Computed values

Ge<sub>3</sub>SeTe<sub>2</sub> in No. 156, (0001) in-plane biaxial strain of -1.2%
functional: PBEsol
volume: 24.4 Å^3/atom